Simulation summary

* Zr$_{2}$NaN$_{3}$ (Immm, #71): DFT-PBEsol mass density 5.67 g/cm3, ΔE vs. competing phases 35 meV/atom
* AlRuFeV (P4/nmm, #129): DFT-r2SCAN formation energy -0.47 eV per atom
* Hg$_{2}$Pd (Cmmm, #65): r2SCAN+rVV10 mass density 14.47 g/cm3, cohesive energy of the solid 2.11 eV per atom, electronic density of states at the Fermi level N(E$_{F}$) 0.35 per eV per atom
* K2BiS2 (P-1): DFT-HSE06 theoretical energy band gap 2.10 eV
* In$_{2}$Ta$_{2}$C (P-3m1, #164): DFT-r2SCAN theoretical energy band gap 0.00 eV
* Ca$_{2}$LaZn$_{2}$Si$_{2}$O$_{12}$As (I4$_{1}$/acd, #142): DFT-r2SCAN mass density 4.75 g/cm3, ΔE vs. competing phases 56 meV/atom, cohesive energy of the solid 5.56 eV per atom
* FeCs$_{2}$O$_{4}$ (Pnma, #62): r2SCAN+U formation energy -1.42 eV per atom
* Ru$_{2}$SrSi$_{2}$ (I4/mmm, #139): DFT-r2SCAN bulk modulus B 79 GPa
* AlPtSc (Imma, #74): DFT-r2SCAN total magnetic moment per atom 0.00 μ_B/atom
* Cr$_{2}$MoC$_{2}$ (Cmcm, #63): DFT-r2SCAN cell volume per atom 10.3 Å³/atom
* Mg$_{2}$CaCl$_{6}$ (P-31m, #162): DFT-r2SCAN theoretical energy band gap 6.22 eV
* GdPd15Se31Cl (P1): r2SCAN+rVV10 (remark: the magnetic order is undecided) maximum magnetic moment on an individual atom 6.95 Bohr magnetons, μ_0M_s 0.08 T, energy change from FM to the most stable non-FM ordering 0.0 meV per magnetic atom
* Ag$_{2}$KSbO$_{4}$ (P4$_{1}$22, #91): DFT-r2SCAN theoretical energy band gap 0.82 eV
* HfLi$_{2}$O$_{3}$ (C2/m, #12): DFT-r2SCAN cell volume per atom 10.1 Å³/atom
* MoW$_{2}$Ta$_{3}$LaS$_{12}$ (P3, #143): r2SCAN+rVV10 mass density 6.82 g/cm3, cohesive energy of the solid 5.91 eV per atom
* La8Ti7IrNb7WO48 (P1): r2SCANh theoretical energy band gap 2.18 eV